Calculated properties

| formula | system | functional | remark | a$_{iso}$ (77Se, atom with the most spin, q = +1) [MHz] |
|---|---|---|---|---|
| missing O atom with Se added, near the boundary of amorphous Al$_{2}$O$_{3}$ on amorphous InGaZnO$_{4}$ | at a depth of 0.6 Å in amorphous Al$_{2}$O$_{3}$ from interface 1 | HSE | one site in one model; this method missed its lab check | -5.0 |